Computed values

According to rev-vdW-DF2, PF2* on Ru(0001) has a net adsorbate charge (Bader partitioning of the electron density) of -0.16 e, a work function change upon adsorption at one adsorbate per 1.02 nm² of 0.26 eV and a highest harmonic wavenumber of the adsorbate of 782 cm⁻¹.
According to RPBE//rev-vdW-DF2, the reaction Al(EtCp)Cl2* → AlCl2* + (EtCp)* on Al/Co-terminated CoAl(110) (remark: this method puts whole depositions too far uphill) has an energy change of the surface reaction, each species adsorbed on its own of -0.03 eV.